orthorhombic La-Co-Al-Ga compound La₂Co₈AlGa in #71 by r²SCAN -> average distance from Ga to its 8 nearest neighbors 2.671 angstrom
RbNaZn2P2 in P-3m1 by PBEsol -> mean atomic volume 22 Å3/atom